Crystal	Symmetry	System	Theory	Remark	Result
Mo2Ru3Ni	P3m1	-	PBEsol	-	formation energy from the elements 0.10 eV per atom
SrCa2Ga2	P4/mbm	(100) surface, 12.3 Å film	PBEsol	-	⟨dNN⟩ 2.865 angstrom; film thickness measured between the outermost atomic centers 10.42 angstrom; smallest interatomic separation 2.552 angstrom
Hf5Zr3C8	P3m1	neutral Zr vacancy (site 2 of 3), 48-atom cell	r2SCAN	-	mean outward displacement of first-shell atoms from the defect site 0.047 angstrom; greatest distance moved by any host atom 0.083 angstrom
WMoS2Se2	Pmc2_1	sheet, 2-layer	HSE06+D3(BJ)	-	electron affinity (EA) 3.83 eV
magnesium tin oxide Mg3Sn5O8	Cmm2	sheet, 2-layer	HSE06+D3	-	⟨dNN⟩ 2.044 angstrom; vertical distance between the top and bottom atoms 7.200 angstrom; average layer spacing d_avg 4.911 angstrom
HgIn2PbI4	C2/m	-	PET-OMat-S+D3(BJ) (machine-learned potential)	-	bulk elastic modulus 16 GPa
ZrPd6Au2 intermetallic	C2/m	neutral Pd vacancy defect (next to 4 Au, 5 Pd and 3 Zr), cell size N_atoms = 36	HSE06	-	density of states within about 0.4 eV of the Fermi energy 0.326 states/eV per atom
Mo2ReSnS8	Imm2	Fe substituting for Mo, 1 in 4	r2SCAN+rVV10	-	density of states within about 0.4 eV of the Fermi energy 0.224 states/eV per atom
scandium oxide Sc6O5	C2/m	-	OFR2	-	density of states within about 0.4 eV of the Fermi energy 0.492 states/eV per atom
ScPtCu intermetallic	I4mm	(100) facet, 6.7-Å-thick slab	WC	-	γ_surf 2.08 J m⁻²
nickel gold carbide Ni3AuC	Pm-3m	N replacing C, 1 in every 7 substituted	r2SCAN	-	substitutional energy -0.74 eV
Ba2Pt intermetallic	R-3m	(11-20) facet, 9.0-Å-thick slab	r2SCAN+SOC	-	γ_surf 0.53 J m⁻²
Mg4ZnNi3O8	P-6m2	-	rigid-ion Morse (force field)	-	bulk elastic modulus 146 GPa
Ca6SeTe2S3	C2	-	PET-OMat-S (machine-learned potential)	-	V/N 27.0 Å^3/atom
ilmenite-type ZnTiO3	-	Ir replacing Ti, doped with 25% iridium	N12	-	total magnetic moment per cell 0.999 Bohr magnetons; maximum local spin moment 0.576 Bohr magnetons
Ag2Ga2SSe3(100) surface	C2	5.4-Å-thick slab	HSE06	-	γ_surf 0.64 J m⁻²
Ca3YAl8	P3m1	Sn substituting for Al (site 3 of 4), 1 in 24	r2SCAN+SOC	-	density of states within about 0.4 eV of the Fermi energy 0.487 states/eV per atom
Ru2AgCu3 intermetallic	Pm	-	HSE06	-	density of states within about 0.4 eV of the Fermi energy 0.612 states/eV per atom
magnesium lead sulfide MgPbS2	C2/m	(100) facet, 5.6-Å-thick slab	HSE06	-	ionisation energy 5.10 eV
Ta2NiRh3 intermetallic	C2	-	optPBE-vdW	-	density of states within about 0.4 eV of the Fermi energy 1.060 states/eV per atom
Sn4Cd2Te5S	Cmmm	-	optB86b-vdW	doubtful: it includes the strain energy of another functional's geometry	formation energy from the elements -0.32 eV per atom
AuAgCu2 intermetallic	Pmmm	-	PBEsol	-	formation energy from the elements 0.01 eV per atom
Ir2Rh7	P-31m	Pt substituting for Ir, 1 in 6	vdW-DF-C09	-	density of states within about 0.4 eV of the Fermi energy 1.317 states/eV per atom
RbAlPH(11-20) surface	P6_3mc	7.9-Å-thick slab	HSE06	-	ionisation energy 3.96 eV